DFT results

* ZnAu6 (space group P4/mmm): DFT-r2SCAN density of electronic states at εF 0.25 per eV per atom